FeIrO4 in No. 65 by r²SCAN → computed electronic band gap 0.00 eV
Zr5Ge2Te2 in No. 64 by r²SCAN → density ρ 7.38 g/cm³, formation energy with respect to competing phases 31 meV/atom, cohesive energy E_c 5.46 eV atom⁻¹, density of states at the Fermi level 0.39 per eV per atom
CrNbO4 in Pbcn by r²SCAN → density ρ 5.47 g/cm³, formation energy with respect to competing phases -15 meV/atom, cohesive energy E_c 6.26 eV atom⁻¹
Pb6InTe8 in No. 148, (01-15) surface by r2SCAN+rVV10 (remark: perhaps lowered by a distortion) → E_surf 0.21 J/m²
orthorhombic bismuth chromite by HSE → net magnetization 0.00 μ_B/atom [measured: BiCrO3 (C2/c): saturation moment per atom = 0.01 μB (in a saturating field, approximate weak net moment of antiferromagnet, below 120 K)]
NiHfTe2 in No. 64 by r2SCAN+rVV10 → net magnetization 0.00 μ_B/atom
La2In in No. 187, (0001) surface by r²SCAN → E_surf 0.87 J/m²
YCoC2 in Amm2 by r²SCAN → K_0 179 GPa
BaMg2GaSi in No. 107, (112) surface by r²SCAN → adsorption energy of intact H2 (r²SCAN) -0.08 eV
Zn2MnTa2O8 in No. 15 by HSE → E_form -2.39 eV atom⁻¹
GdCuO2 in No. 166 by r2SCAN+U+rVV10 → max. atomic moment 6.85 μB, spontaneous magnetization 0.00 T, energetic preference for ferromagnetism over the lowest-lying alternative ordering -5 meV per magnetic atom
Rh7Ir3 in C2/m, dilute In solute by r²SCAN → dissolution energy of indium -0.72 eV, In solution enthalpy at saturation 0.30 eV, V(cell with one In solute) − V(pristine cell) 4.7 Å3